Simulation summary

Compound & Symmetry & System & Functional & Remark & Result & lab value \\
\hline
HfCu₄Zn & #216 & - & MACE-MPA-0 (machine-learned potential) & - & arithmetic mean of the Voigt and Reuss shear moduli 55.88 GPa; E_Hill 147.2 GPa; C11 186.5 GPa; C12 107.8 GPa; C44 70.65 GPa; Poisson's ratio from the Hill-averaged bulk and shear moduli 0.317 & - \\
BiO₂ & #15 & +1% strain applied along the [001] axis & LDA & - & E_strained − E_unstrained 0.501 meV/atom; σ (uniaxial, tension positive) 1.193 GPa & - \\
NbGa & #63 & - & HSEsol & - & transverse acoustic velocity v_T in polycrystalline form 3.124 km s⁻¹; elastic-constant Debye temperature T_D 412.3 K & - \\
HfTiN₂S & #107 & - & r2SCAN & - & mean atomic volume 18 Å3/atom & - \\
VInF₃ & #221 & (111) in-plane biaxial strain of -1% & GW (G0W0 from HSE06) & - & theoretical bandgap energy 3.1 eV & - \\
FeNi₃Al₄ & #123 & (100) in-plane biaxial strain of +1.2% & PBEsol & - & D(E) averaged from about 0.2 eV below to about 0.2 eV above E_F 0.592 states/eV per atom; E_strained − E_unstrained 2.786 meV/atom; average in-plane normal stress (+ tensile, − compressive) 3.088 GPa & - \\
Sr₃AlO & #221 & - & vdW-DF-C09 & - & D(E) averaged from about 0.2 eV below to about 0.2 eV above E_F 1.014 states/eV per atom & - \\
Al₅NP₃As & #44 & - & PBEsol & - & average electron effective mass 0.27 m0 & - \\
ICl₃ & #2 & - & rVV10 & - & lowest zone-center optical phonon frequency (negative if imaginary) 52.24 cm⁻¹ & - \\
Sr₂NiO₂F₂ & #139 & - & WC & - & magnetic moment per atom 0.1 μB per atom & - \\
D022 VPt₃ & #139 & - & AM05 & - & D(E) averaged from about 0.2 eV below to about 0.2 eV above E_F 0.962 states/eV per atom; average Fermi velocity 2.997 10⁵ m/s; spin polarisation in the vicinity of the Fermi level 19.63 %; maximum local spin moment 0.362 μ_B & VPt3 (phase not stated): ordered moment = 1 μB (for V, 1.7 K, atomically ordered) \\
SrPb₂Te₃ & #164 & - & LDA & - & hole effective mass (harmonic mean over directions) 0.255 m0 & - \\
Bi₃SbS₄Br₄ & #1 & - & HSE06+D3(BJ) & - & theoretical bandgap energy 2.0 eV & - \\
Al₅N₂PAs₂ & #160 & - & r2SCAN & - & a-axis lattice constant 3.618 Å; lattice parameter c 44.97 Å; density 3.360 g/cc; average nearest-neighbor distance 2.124 Å & - \\
CaAl2Te4 & I422 & - & rev-vdW-DF2 & - & mean atomic volume 32 Å3/atom & - \\
MgSnPAs & #9 & - & HSE06 & - & density 3.936 g/cc; average nearest-neighbor distance 2.548 Å; a-axis lattice constant 8.479 Å; lattice parameter b 8.480 Å; lattice parameter c 7.199 Å; angle between the a and c axes of the conventional cell 125.8 degrees & - \\
Y₂Pt₆B & #225 & fixed Y₂Ni₆B cell & r2SCAN & - & D(E) averaged from about 0.2 eV below to about 0.2 eV above E_F 0.620 states/eV per atom & - \\
TiSi₆C₇ & #160 & - & PBEsol & - & total (electronic + ionic) dielectric constant 13 & - \\
La₂Sc₂Sn₂N & #139 & - & MS-PBEl & - & mean atomic volume 25 Å3/atom & - \\
HfWZn₄ & #216 & - & PET-OMat-S (machine-learned potential) & - & E_form -0.1 eV per atom & - \\
VIr₅ & #65 & - & PBEsol & - & elastic-constant Debye temperature T_D 463.0 K & - \\
L10 NiFe & #123 & - & HSE06 & doubtful: it relaxed to a cell whose proportions differ from the given one's by over 8%; without LO-TO splitting & highest phonon wavenumber at q = 0 (without LO–TO splitting) 256 cm⁻¹ & - \\
KLi₂P & #59 & - & PBEsol & - & mean atomic volume 21 Å3/atom & - \\
Ru₂Cu₃ & #139 & - & r2SCAN & without LO-TO splitting & highest phonon wavenumber at q = 0 (without LO–TO splitting) 244 cm⁻¹ & - \\